Computed values

CH adsorbed on the Ru(0001) surface precovered with 5.9 × 10^14 N atoms/cm², cell cross-section 1.02 nm^2 by optB88-vdW//rev-vdW-DF2 (remark: the same calculation in rev-vdW-DF2 missed its lab check on clean surfaces) => formation energy (reference species: CH4(g), H2(g)) 1.05 eV, adsorption energy difference from the bare surface (positive if weaker) 0.56 eV